DFT results

With r²SCAN + spin-orbit coupling, we obtain for GaPt2 (space group Pmma, #51) (r2SCAN-relaxed structure, b < c < a) a G/A (ballistic) across (001) of 0.0896 ×10¹⁵ S/m², a G/A (ballistic) across (100) of 0.105 ×10¹⁵ S/m², a G/A (ballistic) across (010) of 0.135 ×10¹⁵ S/m², a G/A (ballistic) across (110) of 0.135 ×10¹⁵ S/m², a G/A (ballistic) across (101) of 0.0957 ×10¹⁵ S/m² and a G/A (ballistic) across (011) of 0.128 ×10¹⁵ S/m².